DFT results

TiGe2 (I4/mmm) by PW91 (remark: doubtful: it includes the strain energy of another functional's geometry) -> energy difference ΔE with respect to the Fddd phase 168.0 meV atom⁻¹